Calculated properties

At the PBEsol level, monoclinic Sc$_{4}$InAl$_{3}$N$_{8}$ (P2/m) shows a bulk modulus of 214 GPa. According to PBEsol, a (10-10) slab of hexagonal CaHgSb (P-62m) (6.9 Å film) (remark: doubtful) has an average DOS within approximately ±0.2 eV of the Fermi level of 0.461 states/eV per atom. According to PBEsol, a (001) slab of monoclinic Ta$_{3}$Ge$_{5}$Si (C2) (13.4 Å film) has an average DOS within approximately ±0.2 eV of the Fermi level of 0.637 states/eV per atom. According to PBE, the (110) surface of IrCo3 (Cmc21) (8.7 Å film) has a surface energy of 2.7 J m-2.